Computed values

## hydroxylated (-111) surface of monoclinic HfO2 (2.3 terminal OH/nm², 2.3 bridging OH/nm², 2.3 H2O/nm²), surface Hf atom (bonded to 6 O, and to O of the adsorbate; 2.0 Å below the adsorbate-free surface's top heavy atom) beside intact adsorbed EtOH, surface coverage 0.76 nm⁻²
r2SCAN+rVV10 results
smallest bonded Hf–O distance: 2.03 Å
largest bonded Hf–O distance: 2.26 Å
Hf–O(ads) bond length: 2.30 Å